At the GFN1-xTB (tight binding) level, Al₄GaP₅ (space group I-4, No. 82) shows an elastic constant C44 of 46.08 GPa, a νH of 0.262, an empirical Vickers hardness estimate of 5.467 GPa, a polycrystalline longitudinal elastic wave velocity vl of 6.630 km/s, a S-wave velocity of the polycrystalline material of 3.764 km/s and a θD from elastic constants of 447.3 K.
At the r2SCAN meta-GGA level, Hg3Zn5S6Te2 (space group P3m1) shows an elastic constant C44 of 18.59 GPa, a νH of 0.335, a polycrystalline longitudinal elastic wave velocity vl of 3.915 km/s, a S-wave velocity of the polycrystalline material of 1.950 km/s and a θD from elastic constants of 225.5 K.
At the MACE-MPA-0 (machine-learned potential) level, Pr₂O₂Te (space group P-3m1, No. 164) shows an elastic constant C44 of 44.78 GPa, a νH of 0.285, a polycrystalline longitudinal elastic wave velocity vl of 4.411 km/s, a S-wave velocity of the polycrystalline material of 2.417 km/s and a θD from elastic constants of 285.6 K.
At the PET-OMat-S (machine-learned potential) level, WAlCu (space group I4mm, No. 107) shows an elastic constant C44 of 103.7 GPa, a νH of 0.327, a polycrystalline longitudinal elastic wave velocity vl of 4.945 km/s, a S-wave velocity of the polycrystalline material of 2.506 km/s and a θD from elastic constants of 345.3 K.
According to SevenNet-0 (machine-learned potential), Mg₃PtAg₂ (space group P4/mmm, No. 123) has an elastic constant C44 of 32.75 GPa and a νH of 0.409.
At the PET-OMat-S (machine-learned potential) level, AgCrRh₂ (space group P4/mmm, No. 123) (in the unit cell of MgCrRh₂) shows an elastic constant C44 of 110.3 GPa and a νH of 0.400.